Computed values

BaAuSb (I4$_{1}$md, tetragonal) was studied in r2SCAN+rVV10, where its electric field gradient V$_{zz}$ at Au equals 46.7 ×10²¹ V/m² and its asymmetry parameter of the electric field gradient at Au equals 0.00. Y$_{5}$Ir$_{2}$Bi (I4/mcm, tetragonal) was studied in r2SCAN, where its electric field gradient V$_{zz}$ at Ir equals 11.5 ×10²¹ V/m², its asymmetry parameter of the electric field gradient at Ir equals 0.54, its absolute value of the nuclear quadrupole coupling constant of iridium equals 227 MHz, its max. NQR freq. (Ir) equals 119 MHz, its electric field gradient V$_{zz}$ at Bi equals 0.97 ×10²¹ V/m² and its asymmetry parameter of the electric field gradient at Bi equals 0.00. Ba2Sr2In3 (R-3m) was studied in r2SCAN, where its electric field gradient V$_{zz}$ at Ba equals -3.62 ×10²¹ V/m², its asymmetry parameter of the electric field gradient at Ba equals 0.00, its absolute value of the nuclear quadrupole coupling constant of barium equals 20.7 MHz and its max. NQR freq. (Ba) equals 10.3 MHz. Within r2SCAN, Cr2Pt6B (Fm-3m) is found to have an electric field gradient V$_{zz}$ at Pt of -5.14 ×10²¹ V/m² and an asymmetry parameter of the electric field gradient at Pt of 0.00. Rh$_{3}$PtGa (C2/c, monoclinic) was studied in r2SCAN, where its electric field gradient V$_{zz}$ at Pt equals -5.36 ×10²¹ V/m² and its asymmetry parameter of the electric field gradient at Pt equals 0.41. Sr$_{2}$PtZn$_{2}$ (C2/m, monoclinic) was studied in r2SCAN, where its electric field gradient V$_{zz}$ at Pt equals -11.6 ×10²¹ V/m² and its asymmetry parameter of the electric field gradient at Pt equals 0.58. Mg2Ir2Si (Immm) was studied in r2SCAN, where its electric field gradient V$_{zz}$ at Ir equals -40.5 ×10²¹ V/m² and its asymmetry parameter of the electric field gradient at Ir equals 0.09. Ba$_{3}$AuBi$_{3}$ (Imm2, orthorhombic) was studied in r2SCAN+rVV10, where its electric field gradient V$_{zz}$ at Au equals 36.7 ×10²¹ V/m², its asymmetry parameter of the electric field gradient at Au equals 0.20, its absolute value of the nuclear quadrupole coupling constant of gold equals 485 MHz and its max. NQR freq. (Au) equals 244 MHz. Ti$_{2}$TaAu (P4/mmm, tetragonal) was studied in r2SCAN, where its electric field gradient V$_{zz}$ at Au equals -29.3 ×10²¹ V/m², its asymmetry parameter of the electric field gradient at Au equals 0.00, its absolute value of the nuclear quadrupole coupling constant of gold equals 388 MHz and its max. NQR freq. (Au) equals 194 MHz. AuOF (R$\bar{3}$, rhombohedral) was studied in r2SCAN, where its electric field gradient V$_{zz}$ at Au equals 5.35 ×10²¹ V/m², its asymmetry parameter of the electric field gradient at Au equals 0.46, its absolute value of the nuclear quadrupole coupling constant of gold equals 70.7 MHz and its max. NQR freq. (Au) equals 36.6 MHz. Sr$_{7}$Ca$_{2}$ (P$\bar{3}$1m, trigonal) was studied in r2SCAN, where its electric field gradient V$_{zz}$ at Ca equals -0.07 ×10²¹ V/m², its asymmetry parameter of the electric field gradient at Ca equals 0.00, its absolute value of the nuclear quadrupole coupling constant of calcium equals 0.065 MHz and its max. NQR freq. (Ca) equals 0.014 MHz. Pd$_{5}$PtBi$_{2}$ (Pbam, orthorhombic) was studied in r2SCAN, where its electric field gradient V$_{zz}$ at Pt equals -17.7 ×10²¹ V/m², its asymmetry parameter of the electric field gradient at Pt equals 0.03 and its asymmetry parameter of the electric field gradient at Bi equals 0.21. BaIrH$_{5}$ (Pna2$_{1}$, orthorhombic) was studied in r2SCAN, where its electric field gradient V$_{zz}$ at Ir equals -28.4 ×10²¹ V/m² and its asymmetry parameter of the electric field gradient at Ir equals 0.23. Within r2SCAN, KIr2As2 (I4/mmm) is found to have an electric field gradient V$_{zz}$ at Ir of 11.9 ×10²¹ V/m² and an asymmetry parameter of the electric field gradient at Ir of 0.00. Ce$_{4}$N$_{2}$S$_{3}$ (C2/m, monoclinic) was studied in r2SCAN, where its electric field gradient V$_{zz}$ at N equals -1.46 ×10²¹ V/m², its asymmetry parameter of the electric field gradient at N equals 0.31, its absolute value of the nuclear quadrupole coupling constant of nitrogen equals 0.724 MHz and its max. NQR freq. (N) equals 0.599 MHz. double perovskite Sr$_{2}$ScOsO$_{6}$ was studied in r2SCAN, where its electric field gradient V$_{zz}$ at Os equals 0.81 ×10²¹ V/m², its asymmetry parameter of the electric field gradient at Os equals 0.46, its absolute value of the nuclear quadrupole coupling constant of osmium equals 16.8 MHz and its max. NQR freq. (Os) equals 8.70 MHz. La$_{4}$OsRhCl$_{2}$ (P2/m, monoclinic) was studied in r2SCAN+rVV10, where its electric field gradient V$_{zz}$ at Os equals -20.3 ×10²¹ V/m², its asymmetry parameter of the electric field gradient at Os equals 0.23, its absolute value of the nuclear quadrupole coupling constant of osmium equals 422 MHz and its max. NQR freq. (Os) equals 213 MHz. Within r2SCAN, HfNiRhAu (Pmmm, orthorhombic) is found to have an electric field gradient V$_{zz}$ at Au of 10.5 ×10²¹ V/m² and an asymmetry parameter of the electric field gradient at Au of 0.27. Within r2SCAN, VMn2CoIr2Ga2 (P-4m2) is found to have an electric field gradient V$_{zz}$ at V of -0.11 ×10²¹ V/m², an absolute value of the nuclear quadrupole coupling constant of vanadium of 0.135 MHz and a max. NQR freq. (V) of 0.029 MHz. Within r2SCAN, Sr$_{4}$AgGa (P4/mmm, tetragonal) is found to have an electric field gradient V$_{zz}$ at Ga of -2.93 ×10²¹ V/m², an asymmetry parameter of the electric field gradient at Ga of 0.00, an absolute value of the nuclear quadrupole coupling constant of gallium of 12.1 MHz and a max. NQR freq. (Ga) of 6.05 MHz. Sc$_{6}$Ni$_{5}$Ir (Cmmm, orthorhombic) was studied in r2SCAN, where its electric field gradient V$_{zz}$ at Ir equals -0.52 ×10²¹ V/m², its asymmetry parameter of the electric field gradient at Ir equals 0.44, its absolute value of the nuclear quadrupole coupling constant of iridium equals 10.2 MHz and its max. NQR freq. (Ir) equals 5.25 MHz. Ta$_{3}$PdAu (I4mm, tetragonal) was studied in r2SCAN, where its electric field gradient V$_{zz}$ at Au equals -12.2 ×10²¹ V/m² and its asymmetry parameter of the electric field gradient at Au equals 0.00. Within r2SCAN, RaHg$_{2}$F$_{8}$ (I422, tetragonal) is found to have an electric field gradient V$_{zz}$ at Hg of 23.5 ×10²¹ V/m², an asymmetry parameter of the electric field gradient at Hg of 0.37, an absolute value of the nuclear quadrupole coupling constant of mercury of 220 MHz and a max. NQR freq. (Hg) of 113 MHz. Within r2SCAN, LaAuAl (Pnma, orthorhombic) is found to have an electric field gradient V$_{zz}$ at Au of 8.72 ×10²¹ V/m² and an asymmetry parameter of the electric field gradient at Au of 0.70.